Computed values

AuCu3-type YIn3 in Pm-3m (r2SCAN structure) was studied in r2SCAN with spin–orbit coupling + Boltzmann transport with a constant mean free path (remark: the same calculation in r2SCAN missed its lab check), where its Hall carrier concentration n_H at 295 K (from the magnitude of the mean R_H) equals 7.89 ×10²² cm⁻³ and its ratio of Hall mobility to mean free path (in nm) at 295 K equals 0.694 cm² V⁻¹ s⁻¹.

B2 TiFe (at the r2SCAN equilibrium geometry) was studied in r2SCAN + Boltzmann transport with a constant mean free path (remark: this method missed its lab check; the bands' parts of the mean Hall coefficient nearly cancel, so unequal scattering could change even its sign), where its Hall carrier concentration n_H at 295 K (from the magnitude of the mean R_H) equals 1.88 ×10²² cm⁻³ and its ratio of Hall mobility to mean free path (in nm) at 295 K equals 1.53 cm² V⁻¹ s⁻¹.

HfOsSi in P-62m (r2SCAN structure) was studied in LAK + Boltzmann transport with a constant mean free path (remark: the same calculation in r2SCAN missed its lab check; so anisotropic that a polycrystal's value can lie far from the mean), where its Hall carrier concentration n_H at 295 K (from the magnitude of the mean R_H) equals 1.00 ×10²² cm⁻³.

Within HSE06 + Boltzmann transport with a constant mean free path, orthorhombic LuPtGe in No. 62 (relaxed using the r2SCAN functional, b the shortest axis and c the longest) (remark: the same calculation in r2SCAN missed its lab check; so anisotropic that a polycrystal's value can lie far from the mean) is found to have a Hall carrier concentration n_H at 295 K (from the magnitude of the mean R_H) of 2.64 ×10²² cm⁻³ and a ratio of Hall mobility to mean free path (in nm) at 295 K of 1.35 cm² V⁻¹ s⁻¹.